Calculated properties

monoclinic V₂FeS₆ (space group No. 12) by rev-vdW-DF2 (remark: doubtful) → density of electronic states g(E) within roughly 0.2 eV on either side of the Fermi level 0.393 states/eV per atom